When TiV3B8 (P6/mmm) is calculated with r2SCAN, the shear modulus is 260.8 GPa and the Young's modulus is 600 GPa.